Simulation summary

## CdSc2Se4 (Fd-3m), Se on Cd's site
r²SCAN+rVV10 with HSE06 band edges results
remark: further charges may be stable
zero-phonon transition energy for electron capture by the q = +1 defect: 1.14 eV
Franck–Condon shift for electron capture at charge +1: 0.41 eV
average phonon energy for electron capture in charge state +1: 21 meV
lower bound on the Huang–Rhys factor S for electron capture in charge state +1: 19.2
classical energy barrier to non-radiative electron capture by the defect in charge state +1: 0.32 eV
luminescence peak if a centre of charge +1 captures an electron radiatively: 0.73 eV